formula; symmetry; system; lab value; method; remark; formation energy from the elements [eV/atom]
Cs2Mn4O9; I-42d; -; -; PBE+U; -; -1.65
ordered AlTe₀.₅Se₀.₅; -; atomically thin sheet; -; DFT-PBEsol; -; -0.46
Li2NbBiO6; R-3; -; -; SevenNet-l3i5 (machine-learned potential); -; -1.82
Pb₃SiC₂; #156; -; -; DFT-PBEsol; doubtful: it includes the strain energy of another functional's geometry; 0.80
MoReS₂Se₂; #156; -; -; DFT (LDA); -; -0.61
WSiC₂; #115; -; -; RPBE; doubtful: it includes the strain energy of another functional's geometry; 0.43
ordered PdSe₁.₅S₀.₅; #7; -; -; DFT (r2SCAN); doubtful: it includes the strain energy of another functional's geometry; -0.31
Fe₆PtGe; #123; -; -; SevenNet-l3i5 (machine-learned potential); doubtful: it relaxed to a cell whose proportions differ from the given one's by over 8%; -0.16
LiCl; F-43m; -; LiCl (cubic, Fm-3m): formation enthalpy = -408.4 kJ/mol (298 K); r2SCAN+D4; -; -2.11
Cu₂SnBi; #187; -; -; RPBE; -; 0.05
ordered Li₀.₈Na₀.₂F; #166; -; -; PET-MAD-S 1.6 (machine-learned potential); -; -3.12
Cd2Mg3Se2Te3; Cm; -; -; BLYP; doubtful: it includes the strain energy of another functional's geometry; -0.94
NbMnB; #69; -; -; PET-OMat-S (machine-learned potential); -; -0.18
Rh₂CuAl₂; #156; -; -; MACE-MPA-0 (machine-learned potential); -; -0.52
Sb₂POCl; #129; -; -; DFT-PBEsol; -; -0.65
TiMo₂C₃; #187; -; -; DFT-PBE; -; -0.19
Cs₂Co₃TiF₁₂; #12; -; -; PBE+U; -; -2.94
CsGaF₄; #119; -; -; DFT (LDA); -; -2.93
HfMn₆Sn₄Ge₂; #191; -; -; DFT-PBE; -; -0.17
Ni₄Cu₅Sn₃; #156; -; -; vdW-DF2; -; 0.13
Li2ZrMoO6; R3; -; -; DFT-PBEsol; -; -2.51
Ta₂NbSi₆; #21; -; -; MACE-MPA-0 (machine-learned potential); -; -0.51
ordered Sc₀.₅Al₀.₅N; #166; -; -; optB86b-vdW; doubtful: it includes the strain energy of another functional's geometry; -1.73
NiCu3Al4; Pmmm; -; -; TPSS; doubtful: it includes the strain energy of another functional's geometry; -0.30